| formula | symmetry | system | functional | remark | result |
|---|---|---|---|---|---|
| Ba3HfSn2O9 | P-3m1 | Bi substituting for Sn, 16.7% Bi | r²SCAN | - | length of lattice vector a 5.904 Å; c 7.229 Å; ⟨d$_{NN}$⟩ (dopant site, 6-fold coordination) 2.182 Å; relative variation of the volume per atom 2.087 % |
| barium titanium selenide Ba$_{2}$TiSe$_{4}$ | - | (100)-oriented slab, about 7 Å thick (on the ordered crystal's own axes) | GGA-PBEsol | doubtful: the smearing may have much effect on the result | ionization potential 4.20 eV |
| Ca-Pt-Pd-Ga compound CaPtPdGa$_{2}$ | P4/nmm | - | r2SCAN+D3(BJ) | - | near-Fermi-level density of states (DOS, window half-width ≈ 0.4 eV) 0.441 states/eV per atom |
| Ca-La-Ir compound Ca$_{2}$LaIr | Pnma | (010) slab, 14.4 Å film | r2SCAN+SOC | - | near-Fermi-level density of states (DOS, window half-width ≈ 0.2 eV) 0.795 states/eV per atom |
| Mg-In-Bi compound MgIn$_{2}$Bi | P4/mmm | neutral bismuth-on-indium antisite defect (BiIn), 32-atom cell, from the pure elements | HSE | doubtful: it includes the strain energy of another functional's geometry | E$_{form}$ 0.17 eV |
| PtAs | P63/mmc | - | r²SCAN | - | length of lattice vector a 3.877 Å; c 5.467 Å; mass density 12.60 g cm⁻³; average nearest-neighbor distance ⟨d$_{NN}$⟩ 2.623 Å; closest atom–atom distance 2.623 Å |
| Mg-Sc-Rh-Zn compound MgScRhZn | F$\bar{4}$3m | palladium substitutional on rhodium (PdRh), 1 in 8 | GGA-PBEsol | - | near-Fermi-level density of states (DOS, window half-width ≈ 0.4 eV) 0.600 states/eV per atom |
| NbSiSe | P4/nmm | atomically thin sheet, 1 layer | rVV10 | - | energy of cleavage 0.49 J m-2 |
| niobium silver fluoride Nb$_{2}$AgF$_{12}$ | P$\bar{1}$ | atomically thin sheet, 1 layer | r²SCAN | - | work function 8.64 eV |
| Zr-Nb-Rh compound Zr$_{6}$NbRh$_{5}$ | C2/m | manganese substitutional on zirconium (MnZr) (next to 2 Nb and 6 Rh), 1 in 12 | AM05 | doubtful: it includes the strain energy of another functional's geometry | substitutional energy 1.40 eV |
| Ta2NbO6 | P42/mnm | (001) surface, 13.0 Å film | GGA-PBEsol | - | surface formation energy 1.83 J m-2 |
| K$_{2}$HOCl | P2$_{1}$/m | (100) slab, 12.1 Å film | GGA-PBEsol | - | computed band gap E$_{g}$ 3.51 eV |